Simulation summary

FeSi-type OsSi (space group P213), temperature: 300, doping: 20 / a relaxation time of 10 fs in r²SCAN / maximum n-type power factor at 300 K (τ = 10 fs): 55.5 μW/(cm K²) / p-type power factor maximised over carrier concentration at 300 K for a 10 fs scattering time: 24.2 μW/(cm K²)
Heusler Ru2TiSn, temperature: 300, doping: 20 / a relaxation time of 10 fs in r²SCAN with spin-orbit coupling / maximum n-type power factor at 300 K (τ = 10 fs): 48.5 μW/(cm K²) / p-type power factor maximised over carrier concentration at 300 K for a 10 fs scattering time: 6.6 μW/(cm K²)
tetragonal NaAl3P2Se2 (space group P-4m2), temperature: 300, doping: 20 / a relaxation time of 10 fs in r²SCAN with spin-orbit coupling / maximum n-type power factor at 300 K (τ = 10 fs): 4.4 μW/(cm K²) / p-type power factor maximised over carrier concentration at 300 K for a 10 fs scattering time: 35.6 μW/(cm K²)
tetragonal Tl2CdSnSe4 (space group I-42m), temperature: 300, doping: 20 / a relaxation time of 10 fs in r²SCAN with spin-orbit coupling / maximum n-type power factor at 300 K (τ = 10 fs): 3.3 μW/(cm K²) / p-type power factor maximised over carrier concentration at 300 K for a 10 fs scattering time: 3.6 μW/(cm K²)